First-principles data

- SnS2 (tin disulfide) (No. 164), 1T, uniaxial stress, tensile along [10-10], other stress components fully relaxed: r²SCAN+rVV10 (remark: past the first instability in r2SCAN+rVV10) gap between the layers (at 15% tensile strain) 2.833 Å, gap between the layers (at 17.5% tensile strain) 2.797 Å, gap between the layers (at 18.8% tensile strain) 2.776 Å, gap between the layers (at 20% tensile strain) 2.785 Å